## KNbF6 (P42/mcm), start: r²SCAN, carriers: electrons
G₀W₀@r²SCAN, with spin-orbit coupling where it matters, at 300 K results
density-of-states mass of the electrons by G0W0: 33.6 mₑ